DFT results

NbZrSi (space group I4/mmm, #139) | RPA on RPBE's orbitals, for r²SCAN's lowest face | γ$_{RPA}$ 2.15 J/m2
Rh$_2$YLa (space group Amm2, #38) | RPA on RPBE's orbitals, for r²SCAN's lowest face | γ$_{RPA}$ 1.11 J/m2
ZnNi$_2$Si (space group Fm-3m, #225) | RPA on RPBE's orbitals, for r²SCAN's lowest face | γ$_{RPA}$ 1.47 J/m2
HfSrAs$_2$ (space group R-3m, #166) | RPA on RPBE's orbitals, for r²SCAN+rVV10's lowest face | γ$_{RPA}$ 0.69 J/m2
double perovskite strontium aluminum tantalate (space group Fm-3m, #225) | RPA on RPBE's orbitals, for PBEsol's lowest face | γ$_{RPA}$ 1.48 J/m2
FeBeSi (space group I4mm) | RPA on RPBE's orbitals, for r²SCAN's lowest face | γ$_{RPA}$ 2.23 J/m2
Ruddlesden–Popper Sn$_2$Ba$_3$O$_7$ | RPA on RPBE's orbitals, for r²SCAN's lowest face | γ$_{RPA}$ 0.63 J/m2
NiCu$_2$Si (space group I-4m2, #119) | RPA on RPBE's orbitals, for r²SCAN's lowest face | γ$_{RPA}$ 1.59 J/m2
IrOsY (space group Imma, #74) | RPA on RPBE's orbitals, for r²SCAN's lowest face | γ$_{RPA}$ 2.43 J/m2
ZrMgN$_2$ (space group R-3m, #166) | RPA on RPBE's orbitals, for r²SCAN's lowest face | γ$_{RPA}$ 1.39 J/m2
Na2PtCuAl4Ge2 (space group I4/mmm) | RPA on RPBE's orbitals, for r²SCAN's lowest face | γ$_{RPA}$ 0.31 J/m2
LiNiAl2 (space group P4/mmm) | RPA on RPBE's orbitals, for r²SCAN's lowest face | γ$_{RPA}$ 1.15 J/m2
ReTi$_2$ (space group P-3m1, #164) | RPA on RPBE's orbitals, for r²SCAN's lowest face | γ$_{RPA}$ 2.59 J/m2